Task: estimate the r²SCAN result for ordered MnAs0.5Sb0.5 [P-6m2].
Answer: D(E) averaged from about 0.4 eV below to about 0.4 eV above E_F 0.465 states/eV per atom, spin polarization P close to the Fermi level 2.45 % and largest local spin magnetic moment μ_spin 3.337 μB

Q: What does r2SCAN+D3(BJ) give for iridium at the gallium position (Ir_Ga) in β-gallium selenide [P63/mmc] (1 out of 16) (remark: doubtful)?
A: The total magnetic moment per cell is 0.222 μB and the largest local spin magnetic moment μ_spin is 0.133 μB.

Q: What does HSE give for the neutral nitrogen vacancy (V_N) (site 2 of 4) in N7Zr8 [C2/m] (supercell of 30 atoms)?
A: The D(E) averaged from about 0.4 eV below to about 0.4 eV above E_F is 0.295 states/eV per atom.

Task: estimate the MACE-MPA-0 (machine-learned potential) result for aluminum at the silicon position (Al_Si) in CaFe2Si2 [I4/mmm] (1 out of 10).
Answer: energy of substitution 1.27 eV

Task: estimate the HSE result for a (101) film of Sr2BiF2 (about 8 Å thick (on the ordered crystal's own axes)) (remark: doubtful: this k-mesh is coarse for a metal).
Answer: workfunction 2.07 eV

Q: What does GGA-PBEsol give for a (111) slab of fcc cobalt (slab thickness = 14.0 Å)?
A: The magnetic moment is 1.61 μ_B/atom.

Q: What does LDA give for HfZrWTiTe8 [C2] (remark: doubtful: it includes the strain energy of another functional's geometry)?
A: The Zr2WTiTe8–Hf2WTiTe8 mixing energy (C2/m endmembers as reference) is -0.550 meV per atom.

Q: What does PET-OMAD-S (machine-learned potential) give for a (100) slab of Au3Pd4Sn [I4/mmm] (slab thickness = 4.2 Å)?
A: The surface formation energy is 1.37 J m-2.

Q: What does r²SCAN give for sulfur at the tellurium position (S_Te) (site 1 of 2) in PSnTe2Y4 [P2/m] (1 out of 8)?
A: The energy of substitution is -0.53 eV.

Q: What does TM give for AuCu2S4Sb [Fmm2]?
A: The D(E) averaged from about 0.4 eV below to about 0.4 eV above E_F is 0.241 states/eV per atom.

Q: What does r²SCAN give for neutral interstitial tellurium (Te_i) in Cd3Hg3S5Te [P3m1] (36-site supercell, all Δμ = 0 relative to the elemental phases)?
A: The formation energy is 1.49 eV.

Q: What does GGA-PBEsol give for the neutral nitrogen vacancy (V_N) (site 1 of 6) in ordered Ga0.125Al0.875N [Amm2] (supercell of 48 atoms)?
A: The total magnetic moment per cell is 1 μB and the largest local spin magnetic moment μ_spin is 0.084 μB.

Q: What does r²SCAN give for Al4ScY3 [P4/mmm]?
A: The D(E) averaged from about 0.2 eV below to about 0.2 eV above E_F is 0.344 states/eV per atom.

Task: estimate the HSE result for zirconium at the gold position (Zr_Au) in AuNb3 [Pm-3n] (12.5% Zr doping).
Answer: D(E) averaged from about 0.4 eV below to about 0.4 eV above E_F 0.918 states/eV per atom

Task: estimate the EAM (force field) result for AgAlCo6Cu6 [Pm].
Answer: G_H 35.77 GPa, Young's modulus (Voigt–Reuss–Hill average) 97.80 GPa, highest Γ-point phonon frequency of the simulation cell 373.4 1/cm, Co3AgCu3–Co3AlCu3 mixing energy (R3m endmembers as reference) 0.137 meV per atom, ν_H 0.367 and v_L (polycrystal) 4.519 km/s

Q: What does LDA give for neutral silver on the gold site (Ag_Au) (next to 3 Ag, 4 Au and 5 Zn) in Ag4Au5Zn4 [P-1] (supercell of 26 atoms) (remark: doubtful)?
A: The D(E) averaged from about 0.4 eV below to about 0.4 eV above E_F is 0.303 states/eV per atom.